Calculated properties

## Sr3Tl (space group P4/mmm)
HSE12s results
remark: doubtful
density of states within about 0.2 eV of the Fermi level: 0.620 states/eV per atom

## Ge$_3$SiC$_2$ (space group #44)
OFR2 results
density of states within about 0.2 eV of the Fermi level: 0.229 states/eV per atom